First-principles data

With PBEsol, we obtain for Ba3Ti2S6 (I4/mmm) (-1% biaxial strain in the (001) plane) a net magnetic moment μ of 0.00 μ_B/atom.
Calculations on SrVO2 (R-3m) with MS-B86bl (remark: not the ground state) yield a net magnetic moment μ of 0.75 μ_B/atom.
Calculations on V2Al3Zn3 (C222) with PBEsol+SOC yield a net magnetic moment μ of 0.04 μ_B/atom.
Calculations on Mn3CdTe4 (P-43m) with PBEsol (remark: not the ground state) yield a net magnetic moment μ of 1.87 μ_B/atom.
Calculations on Nb3CrC4 (Pm-3m) with AM05 yield a net magnetic moment μ of 0.26 μ_B/atom.
With r²SCAN, we obtain for Ti3Ga2 (R-3m) a net magnetic moment μ of 0.27 μ_B/atom.
With r2SCAN+rVV10, we obtain for CoAs2O6 (P-31m) (remark: not the ground state) a net magnetic moment μ of 0.33 μ_B/atom.
With LDA (VWN), we obtain for Co2PtNi (I4/mmm) ((100)-plane biaxial strain: -3%) a net magnetic moment μ of 1.13 μ_B/atom.
Calculations on MnGa (P2_13) (at a pressure of 5 GPa) with LDA yield a net magnetic moment μ of 1.11 μ_B/atom.
With r²SCAN, we obtain for Sc5Co4Fe (P4/mmm) a net magnetic moment μ of 0.29 μ_B/atom.
With vdW-DF-cx+SOC, we obtain for CrFe2Rh (I4/mmm) (remark: doubtful) a net magnetic moment μ of 0.57 μ_B/atom.
With HISS, we obtain for LiFe2Si (Fm-3m) a net magnetic moment μ of 1.60 μ_B/atom.
With HSE06, we obtain for elpasolite Cs2KCuF6 ((111)-plane biaxial strain: -2.4%) a net magnetic moment μ of 0.20 μ_B/atom.
Calculations on β-Co2As2O7 (at a pressure of 10 GPa) with r²SCAN yield a net magnetic moment μ of 0.55 μ_B/atom.
With r2SCAN+SOC, we obtain for Mg2TiCd (P4/mmm) (remark: not the ground state) a net magnetic moment μ of 0.46 μ_B/atom.
Calculations on Mn3NiAs (P-4m2) with r²SCAN yield a net magnetic moment μ of 0.00 μ_B/atom.